We ran rSCAN on KNa3Ag8S6 (space group Cm) (remark: doubtful: it includes the strain energy of another functional's geometry) and found that its energy of mixing from K2Ag4S3 and Na2Ag4S3 in the C2/m structure is 4.51 meV/atom.